Computed values

Within r²SCAN+rVV10, an isolated slab with 10 metal-atom layers built from bulk ferroelectric Pca21 Hf0.5Zr0.5O2 in the (111) orientation (polar axis c, Hf and Zr in alternate planes, bare) (remark: not checked against measurements) is found to have an energy of the uncleaved crystal above the bulk monoclinic phase (space group P21/c) of 38.7 meV per cation and a vacuum level offset ΔE_vac (positive polar face minus negative polar face) of -3.96 eV.